Hf2Ti3N4 (P-3m1); DFT (PBEsol); average DOS within approximately ±0.4 eV of the Fermi level: 0.495 states/eV per atom
Rh2ZrHf3 (P4/mmm), Zr_{Hf}^0 center (13-fold site), simulation box of 24 atoms; HSE06 hybrid DFT; average DOS within approximately ±0.4 eV of the Fermi level: 0.632 states/eV per atom